DFT results

LiBa2Sn (space group Pnma) | r2SCAN | net magnetization: 0.00 Bohr magnetons per atom
LiTi2N3 (space group Immm) | PBEsol | net magnetization: 0.00 Bohr magnetons per atom